{"formula": "Sn₄Pt₃MnBa₂", "sg": "No. 115", "xc": "r2SCAN", "log moment slope with log volume": 0.35, "hydrostatic bulk modulus [GPa]": 79.8}
{"formula": "Pt₆CrTa", "sg": "No. 123", "xc": "r2SCAN", "interband ε2 (3 eV)": 26, "interband ε2 (5 eV)": 8.1}